Simulation summary

[LAK on r2SCAN geometries] amorphous In-Zn-O with In:Zn = 2:1, O atom (bonded to 2 In and 2 Zn; 2.87 Å from the defect) at interstitial H (charge -1; as H on metal; nearest metals In at 1.9 Å, In at 2.0 Å, Zn at 2.5 Å, Zn at 2.8 Å and In at 3.0 Å) (remark: such values missed their lab check; a learned potential made the glass; usually not the lowest form at this charge): C_Q (e²qQ/h) of ¹⁷O = -1.64 MHz
[harmonic transition-state theory on RPBE//rev-vdW-DF2] reaction Si2Cl6* → SiCl2SiCl3* + Cl* on Si-terminated tetragonal MoSi2(112) precovered with 3.0 (Cp) per nm², surface cell area 1.65 nm² (remark: the layer rearranges into a higher form than its reference, and a lower one may exist; the search may have missed a lower arrangement of the layer; may be too fast, as any rise to the separated fragments isn't counted): log10 γ (reaction probability per gas-phase collision with the surface, no blocking by the layer, 300 °C) = -21.7
[RPBE//rev-vdW-DF2] CH₃O on CH₂CHCH₂-precovered Rh(211) (2.8 CH₂CHCH₂/nm²), surface cell area 1.07 nm² (remark: the same calculation in rev-vdW-DF2 missed its lab check on clean surfaces): energy of formation from CH₄(g), H₂O(g) and H₂(g) = 1.71 eV, change in E_ads with respect to the pristine surface (positive = less strongly bound) = 0.60 eV
[r2SCAN] amorphous In-Ga-O with In:Ga = 1:2, Ga atom (neighbours O at 1.83, 1.84 and 1.86 Å; nearest metal Ga at 3.11 Å; 2.56 Å from the defect) with the most spin in its sphere at an O vacancy holding one H (charge 0; as H on metal; the missing O was bonded to 3 Ga; nearest metals Ga at 1.6 Å, Ga at 2.2 Å, Ga at 2.6 Å, Ga at 2.8 Å and Ga at 3.1 Å) (remark: a learned potential made the glass; this form is never the stable one in HSE06): s-like net spin within the atom's PAW radius = 0.073 electrons, p-projected spin density integrated over the atomic PAW sphere = 0.085 electrons, net spin of d character in the atom's projector augmented-wave sphere = 0.009 electrons